tantalum arsenide (TaAs) (P-62m) by DFT (r2SCAN) → ρ_calc 10.68 g/cc, average nearest-neighbor distance 2.521 angstrom, lattice constant a 6.465 angstrom, length of lattice vector c 3.298 angstrom, As-site bond length averaged over the 5 nearest neighbours 2.577 angstrom
Mg3CdO4 (Pm-3m) by DFT (PBEsol) → cell volume per atom 10.6 Å^3/atom
C15 ZrW2 by DFT (PBE) → ΔH_f -0.14 eV atom⁻¹
Nb-Ru-Pt-Al compound NbRuPtAl (P4mm) by DFT (r2SCAN) → cell volume per atom 14.9 Å^3/atom